DFT results

| crystal | space group | theory | mean atomic volume [Å3/atom] |
|---|---|---|---|
| cobalt zirconium sulfide (CoZr2S4) | Cm | r2SCAN | 19.4 |